Simulation summary

| formula | symmetry | theory | remark | result |
|---|---|---|---|---|
| TaRh | P4/nmm | r2SCAN meta-GGA | doubtful | average Fermi velocity 3.943 10⁵ m/s |
| LuLaO2 | R-3m | r2SCAN+D4 | doubtful | average Fermi velocity 4.764 10⁵ m/s |
| ErS | Fm-3m | DFT (PBEsol) | not the ground state | average Fermi velocity 0.580 10⁵ m/s; spin polarization near the Fermi level -94.68 %; maximum local spin moment 2.342 μB |
| V2WRh | P4/mmm | HISS+SOC | doubtful | average Fermi velocity 2.588 10⁵ m/s |